Computed values

When substitutional Ti on the Hf site in AlB2-type hafnium diboride (1 in 8) is calculated with r2SCAN+SOC, the substitution energy is 0.08 eV.
When substitutional Mn on the Zn site (6-fold site) in hexagonal Mo3Zn2O8 [P63mc, #186] (1 in 4) is calculated with hybrid DFT (HSE06) (remark: doubtful: this method may have relaxed the cell to another structure than the given one), the substitution energy is -1.19 eV.
We ran DFT (PBEsol) on substitutional As on the Sn site (next to 4 Ag, 2 Cu and 8 Ni) in tetragonal Sn4Cu3AgNi8 [P4/mmm, #123] (1 in 8) and found that its substitution energy is 0.30 eV.
When substitutional Zn on the Pt site in monoclinic Pd2PtRu3Si3 [Pm, #6] (1 in 4) is calculated with DFT (r2SCAN), the substitution energy is 1.05 eV.
When Pb substituting for S in GaS [R-3m] (1 in 14) is calculated with r2SCAN+D3(BJ), the substitution energy is 3.88 eV.
We ran hybrid DFT (HSE06) on Zr substituting for Sc (12-fold site) in Sc5Pd2Au [I4/mcm] (1 in 20) and found that its substitution energy is 0.53 eV.
When Sb substituting for Pt in PtTeCl2 [P21/m] (1 in 8) is calculated with rVV10, the substitution energy is 0.68 eV.
We ran MACE-MPA-0 (machine-learned potential) on Al substituting for Zn in Y5AgZn2 [Fmmm] (1 in 8) and found that its substitution energy is -0.16 eV.
When substitutional Sr on the La site in orthorhombic lanthanum lutetium oxide (1 in 8) is calculated with DFT (PBEsol), the substitution energy is 3.31 eV.
When substitutional Pb on the Sn site (site 2 of 3) in orthorhombic Sn4Zn3AgCa2 [C222, #21] (1 in 12) is calculated with r2SCAN+SOC (remark: doubtful: it includes the strain energy of another functional's geometry), the substitution energy is 0.20 eV.
When substitutional Cr on the Mn site in orthorhombic Ni3Co3FeMn [Pmmm, #47] (1 in 4) is calculated with DFT (PBEsol) (remark: doubtful), the substitution energy is -0.14 eV.
We ran SevenNet-l3i5+D3(BJ) (machine-learned potential) on P substituting for S (site 2 of 3) in Sr2Hf3S8 [C2/m] (1 in 16) and found that its substitution energy is 2.57 eV.